slab of Pca2_1 Hf0.5Zr0.5O2(111) in contact on both sides with the (111) surface of short-circuited rhodium electrodes, 6 cation planes thick, ordered alloy, fcc Rh strained to fit the film, abrupt single-domain model, polarization counted from cubic fluorite, with 1 O removed for each outermost cation at its top interface, polarized away from the top interface
functional: PBEsol on r2SCAN+rVV10 geometries
remark: not checked against measurements; includes any change in the interface's reconstruction
uncorrected energy cost of removing oxygen from the stoichiometric interface, with O2 at 0 K as reference: 3.37 eV per O removed

ferroelectric o-phase (Pca21) ZrO2 (001) layer between two grounded W (110) contacts, 8 cation planes thick, bcc W strained to fit the film, abrupt single-domain model, polarization counted from cubic fluorite, with 1 O removed for each outermost cation at its top interface, polarized toward the top interface
functional: PBEsol with a finer k-mesh on r2SCAN+rVV10 geometries
remark: not checked against measurements; includes any change in the interface's reconstruction
uncorrected energy cost of removing oxygen from the stoichiometric interface, with O2 at 0 K as reference: 4.52 eV per O removed